Simulation summary

alpha-Al2O3 in R-3c, Na on Al's site, charge +1, spin 3/2, about C3 symmetry, nucleus: Al with 6 O at 1.78 to 2.03 Å, 1.96 Å from the atom with the most spin, mean of 3 alike by PBEsol on HSE06 geometries (remark: the ground state is unsure; the isotropic part lacks core polarization) → a_iso(²⁷Al) -4.74 MHz, b(²⁷Al) = (A_∥ − A_iso)/2 0.22 MHz
wurtzite AlN in P63mc, Li on Al's site next to Sc on Al's site, charge -1, spin 1/2, about Cs symmetry, nucleus: Al with 4 N at 1.88 to 1.91 Å, 2.92 Å from the atom with the most spin by HSE06 hybrid DFT (remark: the isotropic part lacks core polarization) → a_iso(²⁷Al) 7.38 MHz, b(²⁷Al) = (A_∥ − A_iso)/2 0.35 MHz